Calculated properties

Crystal; Symmetry; Method; ε1 at 633 nm; ε″(633 nm)
TaNb12Bi3; Pmmm; r2SCAN; 0.32; 29
orthorhombic Mg-Pd-Al compound MgPd5Al2; Pbam; r2SCAN; -11; 19
Zr3CoAu; C2/m; r2SCAN; -5.2; 26
orthorhombic Rh-Sn compound Rh2Sn; Pnma; r2SCAN; -7.0; 21